{"compound": "TiN(100) with each replaced N exchanged for 3 F, 1.4 per nm², starting from the bare surface", "system": "recoil ejection of F from the surface, kick along the outward normal to the F atom, which has 5 F-Ti bonds to the surface and lies 2.01 Å below the highest atom, 0.71 nm² cell at 0 K, one trajectory after a recoil of 9.946 eV", "method": "r2SCAN molecular dynamics", "peak restoring force on F [eV/Å]": 4.34, "outward normal displacement of F at peak force [Å]": 1.34, "angle between the flight direction and the surface normal as the F comes clear [°]": 0, "lateral translational energy of F upon detachment from the surface [eV]": 0.00, "slab kinetic energy as the F atom clears the surface [eV]": 1.08, "maximum atomic displacement in the slab as the F atom clears the surface [Å]": 1.33}